* GaBSb2 (space group R3m): revTPSS density of states within about 0.2 eV of the Fermi level 0.063 states/eV per atom
* ZrRh (space group Pm-3m), at 4 GPa: PBE density of states within about 0.2 eV of the Fermi level 0.945 states/eV per atom, mean Fermi velocity 5.523 10⁵ m/s
* HfNb2CrC4 (space group R3m, rhombohedral): r2SCAN density of states within about 0.2 eV of the Fermi level 0.260 states/eV per atom, spin polarisation near the Fermi level 13.22 %, largest spin moment on one atom 2.485 μB
* Cd2PbSnS4 (space group Cmmm): r2SCAN density of states within about 0.2 eV of the Fermi level 0.136 states/eV per atom
* La2Ti2O5Te (space group P4/mmm, tetragonal): SCAN density of states within about 0.2 eV of the Fermi level 0.401 states/eV per atom
* TaWCu6 (space group P4/mmm, tetragonal): TPSS density of states within about 0.2 eV of the Fermi level 0.566 states/eV per atom
* NbTi3Si3Ge (space group Pm), -1% uniaxial strain along [100]: PBE density of states within about 0.2 eV of the Fermi level 0.579 states/eV per atom
* α-MnTe (space group P63/mmc): LDA (remark: doubtful) density of states within about 0.2 eV of the Fermi level 0.208 states/eV per atom
* zincblende FeN, +2.4% (001) biaxial strain: r2SCAN density of states within about 0.2 eV of the Fermi level 0.574 states/eV per atom, mean Fermi velocity 3.897 10⁵ m/s, energy relative to the unstrained cell 10.09 meV/atom, mean in-plane stress, positive in tension 7.139 GPa
* BaSrMo2O6 (space group P4/mmm), +2% biaxial strain in the (110) plane: LDA density of states within about 0.2 eV of the Fermi level 0.366 states/eV per atom
* HfTiNbN3 (space group P3m1, trigonal), -2.4% equibiaxial strain in (0001), other strain components zero: PBEsol density of states within about 0.2 eV of the Fermi level 0.379 states/eV per atom, energy relative to the unstrained cell 26.70 meV/atom, mean in-plane stress, positive in tension -17.93 GPa
* face-centered cubic Ir, at a pressure of 8 GPa: TPSS density of states within about 0.2 eV of the Fermi level 0.876 states/eV per atom, mean Fermi velocity 8.163 10⁵ m/s
* Hf2TiMoSi4 (space group Pmmm, orthorhombic), at a pressure of 3 GPa: revPBE (remark: doubtful) density of states within about 0.2 eV of the Fermi level 0.584 states/eV per atom
* SnGe3 (space group P6_3mc, hexagonal), uniaxially strained by -1.5% along [0001]: SCAN density of states within about 0.2 eV of the Fermi level 0.041 states/eV per atom
* GeZnTe2 (space group I4/mcm, tetragonal), lattice fixed to that of SnZnTe2: PBEsol density of states within about 0.2 eV of the Fermi level 0.499 states/eV per atom
* In3GaSe4 (space group Cmmm, orthorhombic): PBEsol density of states within about 0.2 eV of the Fermi level 0.399 states/eV per atom